Simulation summary

- MgZn3O4 in Cm, interstitial F: r2SCAN, against HSE06's band edges depth of the donor charge transition level from the CBM 2.01 eV, ionization energy of the deepest defect level, measured from the nearer band edge 1.06 eV, acceptor CTL w.r.t. VBM 1.06 eV
- Mg2Co12Ni8AlB6 in F-43m, No. 216: DFT (r2SCAN) crystal density 7.62 g/cm3, formation energy ΔE_cp relative to the most competing phases 35 meV per atom, E_coh 4.98 eV/atom, total DOS at the Fermi energy 0.74 per eV per atom
- Be2NiAl2GeO8 in P21/m, No. 11: r2SCAN+U shear modulus 139 GPa, modulus of elasticity in tension 345 GPa
- Bi4Ti9O18 in Pmmm: DFT (r2SCAN) cell volume per atom 14 Å³ per atom